Crystal  Space group  Functional  Calculated bandgap energy [eV]
WMoAl2  Pmmm  HSEsol  0.00